Crystal & Space group & System & Theory & Remark & Result \\
\hline
Li4Si3GeO10 & P1 & - & LAK & doubtful: it includes the strain energy of another functional's geometry & mixing enthalpy with respect to Ccc2 Li$_{2}$Si$_{2}$O$_{5}$ and Ccc2 Li$_{2}$Ge$_{2}$O$_{5}$ 4.442 meV per atom \\
Sb$_{2}$Se$_{2}$Te & R3m & free-standing 2D crystal, layer count 1 & DFT (LDA) & doubtful: it includes the strain energy of another functional's geometry & ΔH$_{f}$ -0.15 eV/atom \\
N$_{4}$NbTi$_{3}$ & P4/mmm & neutral N vacancy (next to 1 Nb and 5 Ti), 32-atom cell, chemical potentials of the pure elements & MACE-MPA-0 (machine-learned potential) & - & energy of formation 2.05 eV \\
Sb$_{2}$Te$_{3}$ & R$\bar{3}$m & free-standing 2D crystal, layer count 1 & PBE+D3(BJ) & - & hole eff. mass (directional harmonic avg.) 0.215 m_e \\
Ge$_{3}$Si$_{5}$ & R3m & P substitutional on Si (site 2 of 5), 1 out of 20 & SevenNet-l3i5 (machine-learned potential) & - & ΔE$_{sub}$ 0.30 eV \\
In3Ga2As4Sb & Imm2 & (100) surface, 8.5 Å film & PBE+D3(BJ) & - & CBM depth below vacuum 3.94 eV \\
AlB$_{2}$P$_{3}$ & Cmc2$_{1}$ & - & DFT-PBE & doubtful & static ε$_{r}$ 10.8 \\
β-AlGaO$_{3}$(100) & C2/m & 17.7 Å thick film & WC & doubtful: it includes the strain energy of another functional's geometry & surface energy per unit area 0.92 J m⁻² \\
body-centered tetragonal BLi$_{3}$N$_{2}$ & - & neutral Li vacancy (8-fold site), 24-site supercell & DFT-r2SCAN & doubtful: the moment doesn't fit the electron count, so bands are partly filled on this k-mesh & total spin magnetic moment of the cell 0.502 Bohr magnetons; maximum spin magnetic moment on a single atom 0.108 Bohr magnetons \\
Pb$_{3}$STe$_{2}$(100) & I4/mmm & 4.5 Å thick film & r²SCANh & - & ionization energy 5.09 eV \\
As$_{2}$Ga$_{5}$P$_{2}$Sb(010) & Cm & 6.0 Å thick film & PET-MAD-S 1.6 (machine-learned potential) & - & surface energy per unit area 0.72 J m⁻² \\
PtSi$_{2}$Ti(010) & Pmn2$_{1}$ & 10.9 Å thick film & DFT-PBE & doubtful: it includes the strain energy of another functional's geometry & surface energy per unit area 1.58 J m⁻² \\